| Formula | Symmetry | System | Functional | Remark | Density of states within about 0.2 eV of the Fermi energy [states/eV per atom] |
|---|---|---|---|---|---|
| Sn2TeS2Se | #8 | - | vdW-DF-cx | doubtful | 0.130 |
| Pd-In compound Pd3In | #221 | (111) face, 4.5 Å thick layer | DFT (LDA) | - | 0.925 |
| Pt-Hg-Pb compound PtHgPb4 | #97 | (100) face, 7.6 Å thick layer | revPBE | - | 0.507 |
| hafnium titanium silicide HfTiSi2 | #31 | (100) face, 5.6 Å thick layer | DFT-PBE | - | 0.525 |